{"formula": "Co32Fe16Si15", "sg": "No. 229", "xc": "r2SCAN", "shear modulus [GPa]": 121, "E [GPa]": 309}
{"formula": "Co5Pt4Ge", "sg": "P4/m", "case": "(211) surface, slab: large", "xc": "RPBE", "energy of oxygen adsorption with the revised Perdew–Burke–Ernzerhof (RPBE) functional [eV]": 0.62}
{"formula": "CuZn2GaTe4", "sg": "Pc", "xc": "HSE06 with spin-orbit coupling", "difference between the direct and fundamental band gaps (HSE06+SOC) [eV]": 0.00, "HSE06 band gap reduction due to spin-orbit coupling [eV]": 0.26}
{"formula": "Al10CsNi16Te2", "sg": "No. 123", "xc": "PBEsol", "shear modulus [GPa]": 42, "E [GPa]": 110}
{"formula": "NaPb12S14W (01-12) surface", "sg": "No. 148", "xc": "r²SCAN+rVV10", "surface energy γ [J/m2]": 0.48}
{"formula": "beta-molybdenum digermanide", "xc": "r2SCAN", "mass density [g/cc]": 8.88, "decomposition energy ΔE_d (compound minus competing phases) [meV per atom]": 47, "cohesive energy of the solid [eV atom⁻¹]": 4.56, "DOS at E_F [per eV per atom]": 0.12, "experiment": "density 8.91 g/cm³ (β, MoSi2 type, calculated from X-ray cell)"}
{"formula": "leiteite zinc metaarsenite", "xc": "HSE06", "computed lowest direct bandgap [eV]": 5.04, "computed E_g (with SOC) [eV]": 4.82}
{"formula": "vanadium disilicide (VSi2)", "sg": "No. 139", "xc": "r2SCAN", "magnetic moment [μB per atom]": 0.00}
{"formula": "Al16O23", "sg": "C2", "xc": "r²SCAN+rVV10", "formation energy from the elements [eV atom⁻¹]": -3.26}
{"formula": "AlInO3", "sg": "No. 160", "xc": "r2SCAN", "mass density [g/cc]": 5.80, "decomposition energy ΔE_d (compound minus competing phases) [meV per atom]": 45, "cohesive energy of the solid [eV atom⁻¹]": 5.44}
{"formula": "LaRuSi3", "sg": "No. 107", "xc": "LDA", "mean energy for a set of vacant lattice sites [eV]": 2.23}
{"formula": "Li3Cu(SO4)2·2H2O", "sg": "No. 1", "xc": "r2SCAN", "hole polaron level depth (ε_pol − E_VBM) [eV]": 3.57, "self-trapping energy for holes [eV]": 1.77}